Formula, Symmetry, Method, Remark, CBM effective mass [m_0]
ordered Cd₀.₅Zn₀.₅Ga₂O₄, "R3m, no. 160", DFT (r2SCAN), -, 0.24
Cs2Ba2AsSb, P4mm, PBEsol+D3, -, 0.25
ordered Al₀.₈Ga₀.₂N, "Immm, no. 71", DFT (LDA), -, 0.52
zinc metavanadate, "Amm2, no. 38", SOGGA, -, 1.52
HgSr₂F₆, "Immm, no. 71", DFT (r2SCAN), -, 0.72
CdCu₂SiTeS₃, "Cm, no. 8", DFT (r2SCAN), -, 0.20
BeCaSbH, "P3m1, no. 156", DFT (LDA), -, 0.54
ZnNaRbO₂, "I4mm, no. 107", DFT (r2SCAN), -, 0.55
ZnCdAl2As2O2, P21, BLYP, -, 0.11
CsKPtH2, R3m, WC, -, 0.71
Zn₄CaO₅, "I4/mmm, no. 139", r²SCAN+D3(BJ), -, 0.22
ZrSrBa₅O₈, "Immm, no. 71", DFT (r2SCAN), -, 0.67
ordered Cd₀.₆Zn₀.₄Se₀.₂S₀.₂Te₀.₆, "Cm, no. 8", r²SCAN+rVV10, -, 0.11
Cs₂Mg₂PBi, "P4mm, no. 99", DFT-PBEsol, doubtful: two programs disagree under PBEsol, 0.20
NaSr2AcTe3Se, Pm, DFT-PBEsol, -, 0.40
chromium diphosphide, "P-6m2, no. 187", MS2, doubtful: the gap is so narrow that the bands may be inverted, 0.62